| crystal | functional | remark | log10(k_des/s⁻¹) at 200 °C | log10(k_des/s⁻¹) at 300 °C | log10(k_des/s⁻¹) at 400 °C |
|---|---|---|---|---|---|
| CH2NCCH adsorbed on Al/Cu-terminated η2-CuAl(001) (axes b < c < a) | detailed balance with unit sticking on rev-vdW-DF2 | this method missed its lab check on binding energies | -17.6 | -11.2 | -6.8 |